Simulation summary

cubic beryllium chloride (BeCl₂) (I4̄3m)
functional: DD-RSH-CAM
computed band gap Eg: 10.58 eV